DFT results

With r²SCAN+rVV10, we obtain for an yttrium adatom on zinc (0001) a distance to the nearest Zn atom (at its lowest site) of 2.68 Å, a height above the clean surface's outermost atom (at its lowest site) of 2.05 Å, a Bader charge (at its lowest site) of 1.32 e and a magnitude of its Hirshfeld spin moment (at its lowest site) of 0.00 μB.